Computed values

| compound | system | method | Co-F internuclear distance [Å] | Co-O internuclear distance [Å] | F–Co–O angle [deg] |
|---|---|---|---|---|---|
| gaseous CoF(OH)⁺ | quintet, cation of: fluoro(hydroxo)cobalt | ωB97X-D3(BJ) | 1.676 | 1.666 | 180 |